Computed values

| formula | space group | case | theory | remark | result | experiment |
|---|---|---|---|---|---|---|
| tetragonal CrFePt6 | P4/mmm | +1.6% biaxial strain in the (110) plane | LDA (VWN) | - | DOS within ~0.2 eV of EF 1.361 states/eV per atom; electron spin polarization in an energy window around EF 26.71 %; largest on-site spin moment 3.282 Bohr magnetons | - |
| sulvanite-type Cu3NbTe4 | P-43m | - | DFT-PBEsol | - | DOS within ~0.2 eV of EF 0.234 states/eV per atom | - |
| tetragonal Al3NiRu2 | P4/mmm | +1.6% uniaxial strain along [001], other dimensions held | AM05 | - | DOS within ~0.2 eV of EF 0.569 states/eV per atom; total energy per atom referenced to zero strain 3.070 meV atom⁻¹; uniaxial stress (+ tensile, − compressive) 5.113 GPa | - |
| tetragonal Hf3Te2 | I4/mmm | - | LAK | - | DOS within ~0.2 eV of EF 0.362 states/eV per atom | - |
| orthorhombic HfN4Y3 | Cmmm | - | LAK | - | DOS within ~0.2 eV of EF 0.135 states/eV per atom | - |
| tetragonal PdSc2Zr | P4/mmm | +1% biaxial strain in the (001) plane | DFT-PBEsol | doubtful: the average over energy may be far from the value at the Fermi level itself, and can even change the other way | DOS within ~0.2 eV of EF 1.097 states/eV per atom | - |
| tetragonal PtTa7 | I4/mmm | - | SOGGA11 | - | DOS within ~0.2 eV of EF 0.708 states/eV per atom | - |
| monoclinic CoSbTi2 | P2_1/m | on the lattice of Zr2CoSb | PBEsol+SOC | - | DOS within ~0.2 eV of EF 0.930 states/eV per atom | - |
| Pt5NiPd4 | P4/mmm | on the lattice of Pt5NiCu4 | TASK | - | DOS within ~0.2 eV of EF 1.189 states/eV per atom; electron spin polarization in an energy window around EF -16.45 %; largest on-site spin moment 0.924 Bohr magnetons | - |
| tetragonal Co4Hf5W | P4/mmm | - | DFT-HSE06 | - | DOS within ~0.2 eV of EF 0.443 states/eV per atom; electron spin polarization in an energy window around EF 31.90 %; largest on-site spin moment 1.684 Bohr magnetons | - |
| tetragonal Ag4S5Te | I4/m | at 5 GPa | DFT-r2SCAN | - | DOS within ~0.2 eV of EF 0.441 states/eV per atom | - |
| hexagonal CHf2Se | P6_3/mmc | +2.4% biaxial strain in the (0001) plane, other dimensions held | DFT-HSE06 | - | DOS within ~0.2 eV of EF 0.137 states/eV per atom | - |
| hexagonal Ru7V | P-6m2 | - | TASK | - | DOS within ~0.2 eV of EF 0.937 states/eV per atom | - |
| cubic CTa | - | +0.8% biaxial strain in the (001) plane | WC | - | DOS within ~0.2 eV of EF 0.316 states/eV per atom; average Fermi velocity 9.506 10⁵ m/s | - |
| A15 SnV3 | - | -1.5% biaxial strain in the (111) plane, other dimensions held | DFT-r2SCAN | doubtful: the average over energy may be far from the value at the Fermi level itself, and can even change the other way | DOS within ~0.2 eV of EF 1.406 states/eV per atom | - |
| orthorhombic Ge4Si3Sn3 | Imm2 | - | vdW-DF2 | - | DOS within ~0.2 eV of EF 0.027 states/eV per atom | - |
| CuAl2-type FeSn2 | - | -2.4% biaxial strain in the (001) plane, other dimensions held | r2SCAN+rVV10 | - | DOS within ~0.2 eV of EF 0.433 states/eV per atom; electron spin polarization in an energy window around EF -9.11 %; largest on-site spin moment 2.141 Bohr magnetons | unstrained FeSn2 (C16 (CuAl2 type), I4/mcm): ordered moment 1.64 μB (for Fe, 5 K) |
| tetragonal CoIrSc2 | P4/mmm | - | PBEsol+SOC | - | DOS within ~0.2 eV of EF 0.376 states/eV per atom; largest on-site spin moment 0.415 Bohr magnetons; largest magnitude of the atomic orbital moment μL 0.012 Bohr magnetons | - |
| Fe5PtPd3Ni | P4mm | -1.5% biaxial strain in the (100) plane | DFT-r2SCAN | - | DOS within ~0.2 eV of EF 0.609 states/eV per atom; electron spin polarization in an energy window around EF -57.94 %; largest on-site spin moment 3.115 Bohr magnetons | - |
| Cu4GeSb3 | Pm-3m | - | DFT-HSE06 | doubtful | DOS within ~0.2 eV of EF 0.369 states/eV per atom | - |
| CrAu5 | Cmmm | -3.6% uniaxial strain along [010], other dimensions held | DFT-r2SCAN | - | DOS within ~0.2 eV of EF 0.306 states/eV per atom; electron spin polarization in an energy window around EF -6.92 %; largest on-site spin moment 3.854 Bohr magnetons | - |
| Ta5Ru | Cmmm | +4.5% shear strain between [010] and [100] | revTPSS | - | DOS within ~0.2 eV of EF 0.744 states/eV per atom | - |
| MgCoNi2B | P4/mmm | - | DFT-PBEsol | doubtful: the average over energy may be far from the value at the Fermi level itself, and can even change the other way | DOS within ~0.2 eV of EF 0.403 states/eV per atom | - |
| Pd2C | I4/mcm | - | DFT-HSE06 | doubtful | DOS within ~0.2 eV of EF 0.281 states/eV per atom | - |